Calculated properties

orthorhombic SrSb2 (Cmm2); r2SCAN+rVV10; atomic volume: 31.7 Å^3/atom
trigonal RbInMo2O8 (P-3m1); HSE06; calculated energy gap: 5.71 eV
RbSO2F (P21/m); r2SCAN; main component Vzz of the EFG tensor at Rb: -2.21 ×10²¹ V/m²; electric field gradient asymmetry η at the rubidium nucleus: 0.30; magnitude of CQ(Rb): 7.14 MHz; highest ν_NQR(Rb): 3.62 MHz; main component Vzz of the EFG tensor at S: -21.4 ×10²¹ V/m²; electric field gradient asymmetry η at the sulfur nucleus: 0.75
KSr2SbBr8 (P2/m); r2SCAN+rVV10; energy above the convex hull: 76 meV per atom; cohesive energy of the solid: 3.32 eV atom⁻¹; calculated density: 3.72 g/cm3; ΔHf (incl. SOC): -1.696 eV atom⁻¹
monoclinic Ca2SbO2Se2 (C2/m); r2SCAN; intraband plasma frequency: 2.20 eV; vF,rms: 4.35 ×10⁵ m/s; λ × ρ0: 44.9 ×10⁻¹⁶ Ω m²; plasma frequency along the direction where it is lowest: 0.39 eV; largest intraband plasma frequency: 3.43 eV; ρλ along the most favorable axis: 18.8 ×10⁻¹⁶ Ω m²
orthorhombic ScFeSi2 (Cmce); r2SCAN; avg. Bader vol. (Sc): 10.3 Å³; avg. Bader vol. (Fe): 12.7 Å³; avg. Bader vol. (Si): 16.7 Å³
monoclinic Ag2Te2S (C2/m); r2SCAN+rVV10; Ag 4d electron count per atom (filled states): 9.8; occupied Ag 4d band center relative to the Fermi level: -4.40 eV; Te 5s electron count per atom (filled states): 1.9; occupied Te 5s band center relative to the Fermi level: -11.48 eV; Te 5p electron count per atom (filled states): 4.2; occupied Te 5p band center relative to the Fermi level: -3.19 eV
orthorhombic CoNb2S4 (Pnnm); r2SCAN; bulk resistivity times mean free path along the axis where the product is largest: 191 ×10⁻¹⁶ Ω m²
monoclinic MgAg6Zn3 (P21/m); r2SCAN; avg. Bader vol. (Mg): 6.2 Å³; avg. Bader vol. (Ag): 19.5 Å³; avg. Bader vol. (Zn): 13.3 Å³
tetragonal Mg2PdAu (P4/mmm); r2SCAN; hyperbolic bandwidth: 0.00 eV; mean imaginary dielectric constant ε₂ due to interband transitions at wavelengths of 800 to 2500 nm: 34
trigonal YAgSe2 (P3m1); r2SCAN+rVV10; energy above the convex hull: 33 meV per atom; cohesive energy of the solid: 4.63 eV atom⁻¹; calculated density: 5.67 g/cm3 [expt.: YAgSe2 (orthorhombic, AgErSe2 type, P212121): density 5.79 g/cm³ (X-ray density)]
rhombohedral HgIn2ThI6 (R3); r2SCAN+rVV10; mean net atomic charge of Hg from Bader analysis: -0.02 e; mean net atomic charge of In from Bader analysis: 0.66 e; mean net atomic charge of Th from Bader analysis: 2.22 e; mean net atomic charge of I from Bader analysis: -0.59 e
orthorhombic CsCoRhF6 (Imma); r2SCAN+U; mean net atomic charge of Cs from Bader analysis: 0.95 e; mean net atomic charge of Co from Bader analysis: 1.57 e; mean net atomic charge of Rh from Bader analysis: 1.68 e; mean net atomic charge of F from Bader analysis: -0.70 e
orthorhombic TiCo3Zn2 (Cmmm); r2SCAN; main component Vzz of the EFG tensor at Ti: -0.71 ×10²¹ V/m²; electric field gradient asymmetry η at the titanium nucleus: 0.48; magnitude of CQ(Ti): 4.26 MHz; highest ν_NQR(Ti): 0.891 MHz
tetragonal BaCa2MgPt (P4/mmm); r2SCAN; single-crystal elastic constant C11: 69.3 GPa; single-crystal elastic constant C12: 14.8 GPa; single-crystal elastic constant C13: 13.9 GPa; single-crystal elastic constant C33: 66.6 GPa; single-crystal elastic constant C44: 12.7 GPa; single-crystal elastic constant C66: 12.1 GPa
tetragonal Sc2Rh4InAl (P4/mmm); r2SCAN; calculated energy gap: 0.00 eV
cubic V3Co3Ga2 (Pn-3m); r2SCAN; unscreened free-carrier plasma energy ħω_p: 2.87 eV; lowest volume plasmon energy Ep: 17.02 eV; αs (opaque sample): 42 %; daylight transmittance of a 10 nm film: 12 %; mean imaginary dielectric constant ε₂ due to interband transitions at wavelengths of 800 to 2500 nm: 32
rhombohedral Sc2Fe9Ga8 (R-3m); r2SCAN; atomic volume: 14.2 Å^3/atom
cubic K2NaIrF6 (Fm-3m); r2SCAN; minimum iridium–fluorine bond distance d_min: 2.01 Å; minimum sodium–fluorine bond distance d_min: 2.18 Å; minimum potassium–fluorine bond distance d_min: 2.96 Å
tetragonal ScMgRuPd (P4mm), recoil-free γ-ray resonance absorption by ruthenium-99; r2SCAN; isomer shift (IS) at the Ru site relative to Ru metal: -0.30 mm/s; quadrupole coupling eQV_zz at the Ru site: 0.37 mm/s; main component Vzz of the EFG tensor at Ru: 4.75 ×10²¹ V/m²; electric field gradient asymmetry η at the ruthenium nucleus: 0.00
orthorhombic Rb2U2S5 (Cmce); r2SCAN+rVV10; mh* (∥ c): 7.2 m₀; hole mass along the b-axis: 7.2 m₀
rhombohedral Li4Pu3ZrS8 (R-3m); r2SCAN; magnitude of the spin contribution to the plutonium magnetic moment in the presence of SOC: 4.61 Bohr magnetons; magnitude of the spin contribution to the zirconium magnetic moment in the presence of SOC: 0.27 Bohr magnetons; spin contribution to the total magnetic moment with SOC: 15.53 μB per formula unit
monoclinic CaIn(PO4)2 (C2/m); r2SCAN; atomic volume: 13.0 Å^3/atom
orthorhombic La4Rh3Pd (Pmm2); r2SCAN; reflectivity (450 nm): 54 %; reflectivity (550 nm): 57 %; reflectivity (633 nm): 55 %; reflectivity (650 nm): 55 %